Calculated properties

We ran DFT (LDA) on KCdP (space group P-6m2, hexagonal) and found that its mean electron effective mass is 0.06 electron masses.
When Na2BaSrSb2 (space group P-4m2, tetragonal) is calculated with DFT-PBEsol, the mean electron effective mass is 0.19 electron masses.
When K2MgCdAs2 (space group P-4m2, tetragonal) is calculated with mBJ, the mean electron effective mass is 0.22 electron masses.
When CsRb4I2Cl3 (space group Immm, orthorhombic) is calculated with r2SCAN+D3(BJ)-ATM, the mean electron effective mass is 0.41 electron masses.
When CaPbF6 (space group R-3, rhombohedral) is calculated with DFT-r2SCAN, the mean electron effective mass is 1.04 electron masses.
We ran HLE16 on Au4Se4Br3F (space group P1) and found that its mean electron effective mass is 0.44 electron masses.
When CdInGaTe2S2 (space group P1, triclinic) is calculated with DFT-PBEsol, the mean electron effective mass is 0.13 electron masses.
When ScGa2AlN4 (space group P-42m) is calculated with DFT-r2SCAN, the mean electron effective mass is 0.27 electron masses.